Calculated properties

K4AgAu3C8 (Fmmm) was studied in HSE06, where its CBM effective mass equals 0.41 mₑ.

Mo3S3SeTe2 (Cm) was studied in r2SCAN+rVV10, where its CBM effective mass equals 0.71 mₑ.

BaPbHfZrO6 (F-43m, no. 216) was studied in PBEsol, where its CBM effective mass equals 0.36 mₑ.

Within PBEsol, FrAgSnF6 (P312) is found to have a CBM effective mass of 0.61 mₑ.

Within r²SCAN, Cd2Hg4Zn6Te9Se3 (Fmm2, no. 42) is found to have a CBM effective mass of 0.06 mₑ.

Within r²SCAN, yttrium scandium indium nitride (Y3Sc2InN6) (Cmmm, no. 65) is found to have a CBM effective mass of 0.30 mₑ.

Within PBEsol, Ge4N4SO (Cm) is found to have a CBM effective mass of 0.28 mₑ.

Within r2SCAN+D3(BJ), a sheet of γ-H4NBr (P4/nmm) (1 layer) is found to have a CBM effective mass of 0.55 mₑ.

Within r2SCAN+rVV10, Mg2SeI2 (R-3m, no. 166) is found to have a CBM effective mass of 0.45 mₑ.

Within MS1, potassium silver bromide (K2AgBr5) (I4mm, no. 107) (remark: doubtful) is found to have a CBM effective mass of 0.53 mₑ.

ordered In0.2Ga0.8P0.8Sb0.2 (Imm2, no. 44) was studied in r2SCAN+SOC (remark: doubtful), where its CBM effective mass equals 0.09 mₑ.

Within vdW-DF-cx, a two-dimensional (2D) nanosheet of zirconium selenide (ZrSe2) (R-3m, no. 166) (3 layers) (remark: doubtful) is found to have a CBM effective mass of 0.36 mₑ.

GeC (P4_2/mnm, no. 136) was studied in N12 (remark: doubtful), where its CBM effective mass equals 0.38 mₑ.

Within r2SCAN+D3(BJ), YClBr2 (C2/m) (remark: doubtful) is found to have a CBM effective mass of 1.33 mₑ.

Within PBEsol, Mg2CdHgTeSe3 (P1) is found to have a CBM effective mass of 0.11 mₑ.

intermetallic Zr2Pt2GaBi (I-42d, no. 122) was studied in HSE06, where its CBM effective mass equals 0.71 mₑ.

Within r²SCAN, RbVN2 (I-42d) is found to have a CBM effective mass of 0.37 mₑ.

Within mBEEF, MgGa2GeN4 (I-42m, no. 121) is found to have a CBM effective mass of 0.20 mₑ.

Within r²SCAN, yttrium indium oxide (Y4In2O9) (Cm, no. 8) is found to have a CBM effective mass of 0.39 mₑ.

A two-dimensional (2D) nanosheet of Sb6SeTe8 (C2/m, no. 12) (1 layer) was studied in r2SCAN+D3(BJ), where its CBM effective mass equals 0.12 mₑ.

BeZnGe2As4 (I-42m, no. 121) was studied in HSE06, where its CBM effective mass equals 0.13 mₑ.

CuCd2GaTe4 (I-42m) was studied in PBEsol, where its CBM effective mass equals 0.04 mₑ.

InSbS4 (P2/m, no. 10) was studied in LDA (remark: doubtful: the gap is so narrow that the bands may be inverted), where its CBM effective mass equals 0.47 mₑ.

Within r²SCAN, MgTl2SiTe2Se2 (C2, no. 5) is found to have a CBM effective mass of 0.34 mₑ.

barium nickel fluoride (Ba2NiF6) (P-3m1, no. 164) was studied in PBEsol (remark: doubtful), where its CBM effective mass equals 4.55 mₑ.

ordered Cd0.25Zn0.75Se0.5Te0.5 (P3m1, no. 156) was studied in r2SCAN+D3(BJ)-ATM, where its CBM effective mass equals 0.11 mₑ.

Within MS0, a two-dimensional (2D) nanosheet of YHBrI (P-3m1, no. 164) (2 layers) is found to have a CBM effective mass of 1.49 mₑ.

Within r2SCAN+rVV10, gallium vanadium oxide (GaVO4) (Cmcm, no. 63) (remark: doubtful) is found to have a CBM effective mass of 3.29 mₑ.

K2ScSbTe4 (P2/m, no. 10) was studied in mBEEF, where its CBM effective mass equals 0.24 mₑ.

Within r²SCAN, ordered Cd0.6Hg0.4Te (Imm2, no. 44) is found to have a CBM effective mass of 0.04 mₑ.

A two-dimensional (2D) nanosheet of calcium mercury iodide (Ca2HgI4) (R-3m, no. 166) (1 layer) was studied in rVV10, where its CBM effective mass equals 0.62 mₑ.

Within r2SCAN+D3(BJ), SbSe2 (C2/m, no. 12) is found to have a CBM effective mass of 0.30 mₑ.